Simulation summary

A neutral As vacancy defect (site 2 of 3) in Ga4AlN2As3 (space group R3m) (30-atom simulation cell) was studied in r2SCAN meta-GGA, where its DOS within ~0.4 eV of EF equals 0.145 states/eV per atom. Within r2SCAN+D3(BJ), ordered CaAgTeI0.5Cl0.5 (space group C2/m) (remark: doubtful: the cell and its end members may not have kept one structure) is found to have a ΔE_mix vs. R-3m CaAgTeI and R-3m CaAgTeCl of 10.01 meV atom⁻¹. The (001) surface plane of Ag6Al (space group C2/m) (6.3 Å thin film) was studied in HSE06 hybrid DFT (remark: doubtful: it includes the strain energy of another functional's geometry), where its surface energy equals 0.97 J/m2. The (010) surface of RbKAu2 (space group Amm2) (7.0 Å film) was studied in DFT (PBEsol), where its E_vac − E_VBM equals 2.36 eV. Within DFT (PBEsol), a neutral Sn vacancy defect (4-fold site) in PdAu3In3Sn3 (space group P3m1) (30-atom cell, μi = μi(pure element)) is found to have a formation energy of 1.35 eV. ordered RhPSe0.5S0.5 (space group P21) was studied in DFT (PBEsol), where its median photon energy of the optical transitions equals 3.207 eV and its ΔE_mix vs. P213 RhPSe and P213 RhPS equals 14.07 meV atom⁻¹. Pb3GeSe4 (space group C2/m) was studied in r2SCAN+rVV10, where its lattice parameter a equals 13.94 Å, its length of lattice vector b equals 8.136 Å, its c-axis length equals 9.613 Å, its mass density equals 6.976 g/cm³, its mean distance to the closest neighbouring atom equals 2.653 Å and its cell angle beta (conventional cell) equals 118.1 degrees. Within WC, Li2PbGeSe4 (space group I-42m) is found to have a direction-averaged hole mass mh (harmonic mean) of 0.517 m_e. Within r2SCAN meta-GGA, the (100) surface plane of Cr2MnZnF8 (space group C2/m) (3.4 Å thin film) (remark: not the ground state; doubtful) is found to have a total magnetic moment per atom of 0.92 μ_B/atom. Within SevenNet-l3i5 (machine-learned potential), a neutral N vacancy (site 2 of 4) in Ti4Nb3N7 (space group C2/m) (42-atom cell, from the pure elements) is found to have a formation energy of 2.04 eV. Within OFR2, Rh substituting for Ge (site 2 of 2) in Ge (space group P43212) (1 in 24) (remark: doubtful: it includes the strain energy of another functional's geometry) is found to have a substitutional energy of 0.99 eV. Within HSE06 hybrid DFT, a neutral Mo vacancy (site 4 of 4) in TaMo4CN4 (space group P3m1) (40-atom cell) is found to have a DOS within ~0.4 eV of EF of 0.314 states/eV per atom. Within PET-OMat-S (machine-learned potential), a neutral Fe vacancy defect in FePt2Ni5 (space group Cmmm) (32-atom cell, μi = μi(pure element)) is found to have a formation energy of 1.73 eV. Within DFT (PBEsol), the (001) surface plane of Au3In2Bi2 (space group C2/m) (5.7 Å thin film) is found to have a DOS within ~0.2 eV of EF of 0.351 states/eV per atom. Within HSE06 hybrid DFT, the (001) surface plane of La2Se3 (space group P21/m) (8.4 Å thin film) is found to have an EA of 2.65 eV. Within rMS-RPBEl, the (100) surface plane of YbFe4Ge2 (space group P42/mnm) (10.6 Å thin film) (remark: 4f moments left out) is found to have a total magnetic moment per atom of 0.89 μ_B/atom. PbSiO3 (space group Pm-3m) was studied in r2SCAN meta-GGA, where its polycrystalline P-wave velocity equals 6.635 km s⁻¹, its polycrystalline transverse sound velocity equals 3.797 km s⁻¹ and its elastic Debye temperature θD equals 578.6 K. A Sr dopant on a Zr site (6-fold site) in Zr3AlC2 MAX phase (1-in-18 replacement) was studied in r2SCAN meta-GGA, where its DOS within ~0.4 eV of EF equals 0.297 states/eV per atom. Within r2SCAN meta-GGA, the neutral Ru self-interstitial in Sc3RuGa2Al3 (space group P31m) (27-atom cell, μi = μi(pure element)) is found to have a formation energy of 2.01 eV. A N dopant on an O site (next to 1 Co and 1 Mn) in Sr2LaCoMnO7 (space group I4mm) (1-in-28 replacement) was studied in r2SCAN meta-GGA (remark: doubtful: it includes the strain energy of another functional's geometry), where its substitutional energy equals 3.79 eV. The (100) surface of InGa2Al2P5 (space group I-4m2) (5.9 Å film) was studied in DFT (PBEsol), where its mean distance to the closest neighbouring atom equals 2.370 Å, its separation of the film's two opposite outermost atomic planes equals 4.498 Å and its minimum interatomic distance equals 2.330 Å. Zr2CoNiPd2Ge3 (space group Amm2) was studied in DFT-LDA, where its DOS within ~0.4 eV of EF equals 0.627 states/eV per atom. A sheet of PdGeS3 was studied in HSE06 hybrid DFT (remark: doubtful: this method may have relaxed the cell to another structure than the given one), where its E_vac − E_VBM equals 7.13 eV. Within rVV10, a sheet of La2SeF2Cl2 (space group R-3m) (1 layer) is found to have a direction-averaged hole mass mh (harmonic mean) of 0.624 m_e.